Calculated properties

## Ag3AuIn4O8 (R-3m)
r²SCAN results
volume per atom: 15 Å³ per atom